Computed values

## Cs4 S3 Sb4 Se4 Te1 in P1̄, Sn on the Sb site (Sn_Sb)
r2SCAN+rVV10, against HSE06's band edges results
acceptor transition level relative to the valence band maximum: 0.92 eV
depth of the deepest CTL from the closest band edge: 0.92 eV

## VRuPd in P4/nmm
DFT-r2SCAN results
V/N: 14.0 Å³/atom

## iron aluminum germanide FeAlGe in I4mm, neutral Fe vacancy (V_Fe), Fe-rich
DFT-r2SCAN results
energy of formation: 1.54 eV

## copper silicide Cu₁₂Si in Im3̄, (310) slab
DFT-r2SCAN results
vacuum work function: 4.76 eV

## YZnAsO in P4/nmm
r2SCAN+rVV10 results
density ρ: 5.99 g/cc
energy relative to competing phases: -39 meV per atom
cohesive energy Ec: 5.04 eV atom⁻¹

## rubidium zinc manganese selenide Rb₂ZnMn₂Se₄ in Ibam
DFT-r2SCAN results
V/N: 27.5 Å³/atom

## As2 Cd1 Mg1 Sr2 Te1 in R3m
r2SCAN+rVV10 results
E_form: -1.27 eV atom⁻¹

## La3Co4Si4I in I-4m2
DFT-r2SCAN results
mean surface energy of the equilibrium morphology: 0.67 J/m²
percentage of total facet area from the dominant form in the equilibrium morphology: 61 %
flatness of the Wulff polyhedron: 3.55
elongation of the equilibrium crystal habit: 1
sphericity Ψ of the equilibrium particle shape: 0.72
formation energy of a 5 nm nanoparticle: -0.648 eV atom⁻¹

## farringtonite Mg₃(PO₄)₂, (110) slab
DFT-r2SCAN results
specific surface energy: 0.76 J/m²

## Ga1 In4 O10 P1 in P1̄
DFT-r2SCAN results
G-modulus: 48 GPa
modulus of elasticity: 125 GPa

## C3 Li1 O2 Ta2 Zr2 in P3m1
DFT-r2SCAN results
E_form: -1.66 eV atom⁻¹

## Tl2Pt2O7 in Fd-3m, (110) surface
DFT-r2SCAN results
specific surface energy: 1.82 J/m²

## cadmium beryllium sulfide CdBeS₂ in Pna2₁, (010) slab, another cut
r2SCAN+rVV10 results
specific surface energy: 0.66 J/m²

## molybdenum oxide Mo₅O₁₂ in R3̄c
r2SCAN+U results
E_form: -1.98 eV atom⁻¹

## Ca8 Ge1 Ni16 Si3 Y2 in P2₁/c, (100) slab
RPBE results
remark: on the CaNi side of (100), next to Ca, Ni and Y
DFT-RPBE N₂ dissociation barrier relative to the adsorbed molecule: 0.76 eV
RPBE transition-state energy for N₂ dissociation: -0.05 eV

## strontium calcium lead sulfide SrCa₂Pb₄S₇ in C2/m, carriers: holes
HSE06 with spin-orbit coupling where it matters, averaged at 300 K, over all directions results
HSE06 mean hole effective mass mh*: 0.45 m0